r²SCAN+rVV10 predicts that the reaction GeH3C4H9(g) → GeH2C4H9* + H* (dissociative adsorption) at neighbouring atoms of two dimers in one row (bare Ge and bare Ge) on clean Ge(001)-2x1 (in-plane supercell area 2.56 nm²) (remark: not checked against measurements) has an E_ads of the unreacted molecule (negative = bound) of -0.71 eV.

HSE06-D3(BJ)//r²SCAN+rVV10 with a CCSD(T) cluster correction gives the etch step (*O)3SiF + Cl(g) → (*O)2SiClF + *O• (Cl• breaking the Si-O back bond, from the Si side) on amorphous-phase SiO2, θ(F) = 4.1 nm⁻² (four-coordinate silicon site, initial bond distances 1.56 Å to fluorine and 1.61, 1.62 and 1.63 Å to oxygen, 1.45 nm² cell) (remark: not checked against measurements; one patch of a glass that a learned potential made; one site of one small amorphous model; the surface is metastable, as it has a lower form; without the halogen atom's spin-orbit coupling) an adsorption energy E_ads prior to reaction, with negative values for exothermic adsorption of -0.19 eV.

RPBE//r²SCAN+rVV10 predicts that the reaction O-Ta(NMe2)4* + H2O → O-Ta(NMe2)3(OH)* + HNMe2 (co-reactant's ligand exchange; following O-H* + Ta(NMe2)5 → O-Ta(NMe2)4* + HNMe2; the grafted Ta is bonded to one O of the surface) on hydroxylated hexagonal La2O3(0001), with 10.0 OH per nm² (1.20 nm² cell) (remark: not checked against measurements) has an E_ads of the unreacted molecule (negative = bound) of -0.27 eV, a reaction energy ΔE, separated reactants → separated products of -1.14 eV, an energy change from the separated reactants to the separated products, at the energetically preferred site found of -1.42 eV, an E(adsorbed products) − E(separated reactants), before desorption of -0.63 eV and an E_des of the gaseous product of -0.51 eV.

HSE06-D3(BJ)//r²SCAN+rVV10 gives the etch step (*O)(*Si)(*SiCl)SiCl + Cl(g) → (*O)(*SiCl)SiCl2 + *Si• (Cl• breaking the Si-Si back bond; O inserted in one of its back bonds) on (2×1)-reconstructed Si(100) carrying one Cl on every dimer atom (1.18 nm² slab cell) (remark: not checked against measurements; without the halogen atom's spin-orbit coupling) an adsorption energy E_ads prior to reaction, with negative values for exothermic adsorption of -0.18 eV and an energy of the product relative to the separated reactants of -2.01 eV.

rev-vdW-DF2//r²SCAN+rVV10 gives the reaction O-H* + SiH3(NiPr2) → O-SiH3* + HNiPr2 (first ligand exchange) on hydroxylated β-Ga2O3(010), with 5.8 terminal OH and 5.8 bridging OH per nm² (A_cell = 1.37 nm²) (remark: not checked against measurements) a binding energy of the reactant to the surface (negative if bound) of -0.74 eV and an E_rxn at the preferred site among those considered (non-interacting reactants to non-interacting products) of -0.72 eV.

HSE06-D3(BJ)//r²SCAN+rVV10 gives the reaction OH* + MeOH → OMe* + H2O (surface group's replacement) on hydroxylated m-HfO2(-111) slab carrying 2.3 terminal OH and 2.3 bridging OH groups per square nanometre (A_cell = 1.31 nm²) (remark: not checked against measurements) a binding energy of the reactant to the surface (negative if bound) of -1.40 eV, an overall reaction energy ΔE (isolated reactants → isolated products) of 0.01 eV, an energy of reaction with all products still adsorbed, relative to the isolated reactants of -1.02 eV and a desorption energy E_des of the gaseous product of 1.03 eV.

rev-vdW-DF2//r²SCAN+rVV10 gives the ligand transfer F* + B(CH3)3 → CH3* + BF(CH3)2, which hands CH3 to a top La atom (originally bonded to 9 F) on LaF3(0001) (1.33 nm² cell) (remark: not checked against measurements) an adsorption energy E_ads prior to reaction, with negative values for exothermic adsorption of -0.55 eV, an overall reaction energy, separated reactants to separated products of 1.39 eV, an energy of the adsorbed products relative to the separated reactants, before desorption of 0.98 eV and a desorption energy (E_des) of the gas-phase product of 0.42 eV.

rev-vdW-DF2//r²SCAN+rVV10 predicts that the ligand transfer F* + Si(CH3)3(NMe2) → NMe2* + SiF(CH3)3, which hands NMe2 to a top Al atom (originally bonded to 6 F) on α-AlF3(01-12) at its sixfold site (1.92 nm² cell) (remark: not checked against measurements) has an adsorption energy E_ads prior to reaction, with negative values for exothermic adsorption of -1.19 eV, an overall reaction energy, separated reactants to separated products of 0.26 eV, an energy of the adsorbed products relative to the separated reactants, before desorption of -1.13 eV, a desorption energy (E_des) of the gas-phase product of 1.39 eV and a reaction energy with the surface in its lowest-energy configuration found, separated reactants to separated products of 0.08 eV.

RPBE//r²SCAN+rVV10 predicts that the etch step (*Si)3CH + CH3(g) → (*Si)3C• + CH4(g) (CH3• taking H) on 4H-SiC(000-1), with one H on each top C atom (0.98 nm² cell) (remark: not checked against measurements; on the hexagonally stacked one of this polytype's two terraces) has an adsorption energy ΔE_ads of the unreacted species (more negative = more strongly bound) of 0.04 eV, an overall reaction energy (isolated reactants to isolated products) of -0.41 eV, a reaction energy ΔEr (free reactants to adsorbed products, desorption excluded) of -0.40 eV and a desorption energy of the gas-phase product of -0.01 eV.

ωB97M-V//r²SCAN+rVV10 predicts that the ligand transfer O* + PCl3 → O-PCl2* + Cl*, which hands Cl to a top Mg atom (originally bonded to 5 O) on (100)-oriented MgO with a clean surface (1.41 nm² slab cell) (remark: not checked against measurements) has an adsorption energy E_ads prior to reaction, with negative values for exothermic adsorption of -1.54 eV and an energy of the product relative to the separated reactants of -1.11 eV.

RPBE//r²SCAN+rVV10 predicts that the reaction N-H* + TaCl5 → N-TaCl4* + HCl (first ligand exchange) on β-Si3N4 (0001) surface with NH2 and NH densities of 6.0 and 6.0 nm⁻², respectively (in-plane supercell area 1.50 nm²) (remark: not checked against measurements) has an E_ads of the unreacted molecule (negative = bound) of -0.06 eV.

rev-vdW-DF2//r²SCAN+rVV10 gives the reaction InMe3 → InMe2* + Me* (dissociative adsorption) on Mo(110), with half a layer of O in threefold hollows (2×1) (1.12 nm² cell) (remark: not checked against measurements) an E_ads of the unreacted molecule (negative = bound) of -0.78 eV, an E(product) − E(separated reactants) of -1.66 eV and an energy of reaction from isolated reactants to product, at the best site identified of -1.82 eV.

r²SCAN+rVV10 gives the reaction Si(SiH3)4(g) + H* → Si(SiH3)3* + SiH4(g) (exchange with a surface group; the two bonds swap partners) at a surface Ge atom next to Si on Si(001)-(2×1):H (in-plane supercell area 2.36 nm²) (remark: not checked against measurements) an E_ads of the unreacted molecule (negative = bound) of -0.50 eV and a reaction energy ΔE, separated reactants → separated products of -0.65 eV.

RPBE//r²SCAN+rVV10 gives the ligand transfer F* + ZrCl4 → Cl* + ZrFCl3, which hands Cl to a top Li atom (originally bonded to 5 F) on (100) LiF (1.18 nm² slab cell) (remark: not checked against measurements) an adsorption energy E_ads prior to reaction, with negative values for exothermic adsorption of 0.04 eV and an overall reaction energy, separated reactants to separated products of 0.21 eV.

RPBE//r²SCAN+rVV10 predicts that the ligand transfer F* + CCl4 → Cl* + CFCl3, which hands Cl to a top Zr atom (originally bonded to 6 F) on β-phase ZrF4(-111) (1.80 nm² slab cell) (remark: not checked against measurements) has an adsorption energy E_ads prior to reaction, with negative values for exothermic adsorption of 0.46 eV, an overall reaction energy, separated reactants to separated products of 0.13 eV, an energy of the adsorbed products relative to the separated reactants, before desorption of 0.44 eV and a desorption energy (E_des) of the gas-phase product of -0.31 eV.

HSE06-D3(BJ)//r²SCAN+rVV10 predicts that the reaction O-H* + InMe2(dmp) → O-InMe(dmp)* + CH4 (first ligand exchange; dmp = 3-dimethylaminopropyl) on hydroxylated (0001) surface of wurtzite-type ZnO, bearing 5.6 bridging OH groups per square nanometre (in-plane supercell area 1.08 nm²) (remark: not checked against measurements; the polar slab has an unscreened field) has an E_ads of the unreacted molecule (negative = bound) of -1.19 eV, a reaction energy ΔE, separated reactants → separated products of -1.74 eV, an energy change from the separated reactants to the separated products, at the energetically preferred site found of -2.00 eV, an E(adsorbed products) − E(separated reactants), before desorption of -1.97 eV and an E_des of the gaseous product of 0.23 eV.

HSE06-D3(BJ)//r²SCAN+rVV10 predicts that the etch step (*NH)2(*O)Si(OH) + HF(g) → (*NH)2SiF(OH) + *OH (HF breaking the Si-O back bond) on amorphous Si2N2O surface with 1.7 NH2/nm², 3.4 OH/nm² and 3.4 NH/nm² (cleavage of the 1.66 Å bond of the Si initially coordinated by O at 1.62 and 1.66 Å and N at 1.70 and 1.73 Å, cell area 1.18 nm²) (remark: not checked against measurements; one patch of a glass that a learned potential made; one site of one small amorphous model; the surface is metastable, as it has a lower form) has an adsorption energy ΔE_ads of the unreacted species (more negative = more strongly bound) of -0.85 eV.

r²SCAN+rVV10 gives the reaction Al(CH3)3(g) → Al(CH3)2* + CH3* (dissociative adsorption; Al(CH3)2 goes to the In rest atom and CH3 to the In adatom) at an adatom and the nearest rest atom (bare In and bare In) on clean InN(0001)-2×2 with In adatoms (1.30 nm² cell) (remark: not checked against measurements) an E_ads of the unreacted molecule (negative = bound) of -1.29 eV and an E(product) − E(separated reactants) of -1.02 eV.

ωB97M-V//r²SCAN+rVV10 gives the reaction AsH3(g) + Cl* → AsH2* + HCl(g) (exchange with a surface group; the molecule's H atom bonds to the surface group's Cl atom, and the rest of the molecule stays on the surface) at a surface In atom on otherwise clean InP(110) surface (co-adsorbed H on an adjacent P, slab supercell with 1.47 nm² surface area per side) (remark: not checked against measurements) an E_ads of the unreacted molecule (negative = bound) of -0.89 eV, a reaction energy ΔE, separated reactants → separated products of 0.82 eV, an E(adsorbed products) − E(separated reactants), before desorption of 0.37 eV and an E_des of the gaseous product of 0.45 eV.

r²SCAN+rVV10 predicts that the ligand transfer F* + TiCl4 → Cl* + TiFCl3, which hands Cl to a top Sn atom (originally bonded to 5 O and 1 F) on fluorinated rutile SnO2(110), with 9.3 F per nm² (1.29 nm² cell) (remark: not checked against measurements; sensitive to the slab's thickness) has an adsorption energy E_ads prior to reaction, with negative values for exothermic adsorption of -0.50 eV, an overall reaction energy, separated reactants to separated products of -0.44 eV, an energy of the adsorbed products relative to the separated reactants, before desorption of -0.95 eV and a desorption energy (E_des) of the gas-phase product of 0.51 eV.

ωB97M-V//r²SCAN+rVV10 predicts that the reaction O-H* + Sb(OEt)3 → O-Sb(OEt)2* + EtOH (first ligand exchange) on hydroxylated alpha-Al2O3 (0001) surface with 15.3 bridging OH groups per square nanometre (in-plane supercell area 1.37 nm²) (remark: not checked against measurements) has an E_ads of the unreacted molecule (negative = bound) of -1.30 eV, a reaction energy ΔE, separated reactants → separated products of -0.64 eV, an energy change from the separated reactants to the separated products, at the energetically preferred site found of -1.03 eV, an E(adsorbed products) − E(separated reactants), before desorption of -0.54 eV and an E_des of the gaseous product of -0.10 eV.

rev-vdW-DF2//r²SCAN+rVV10 predicts that the reaction W(CO)6 → W(CO)5* + CO* (dissociative adsorption) on Ag(111) clean surface (in-plane supercell area 1.15 nm²) (remark: not checked against measurements) has an E_ads of the unreacted molecule (negative = bound) of -0.27 eV, an E(product) − E(separated reactants) of -0.11 eV and an energy of reaction from isolated reactants to product, at the best site identified of -0.23 eV.

rev-vdW-DF2//r²SCAN+rVV10 predicts that the ligand transfer O* + MoF6 → O-MoF5* + F*, which hands F to a top Ti atom (originally bonded to 5 O) on adsorbate-free anatase TiO2(101) (1.55 nm² slab cell) (remark: not checked against measurements) has an adsorption energy E_ads prior to reaction, with negative values for exothermic adsorption of -0.39 eV and an energy of the product relative to the separated reactants of -1.69 eV.

r²SCAN+rVV10 gives the ligand transfer F* + AlCl(CH3)2 → Cl* + AlF(CH3)2, which hands Cl to the added Zn atom (originally bonded to 5 F) on ZnF2(110) with one added ZnF2 unit (1.65 nm² slab cell) (remark: not checked against measurements) an adsorption energy E_ads prior to reaction, with negative values for exothermic adsorption of -2.45 eV, an energy of the adsorbed products relative to the separated reactants, before desorption of -2.43 eV and a reaction energy with the surface in its lowest-energy configuration found, separated reactants to separated products of -0.63 eV.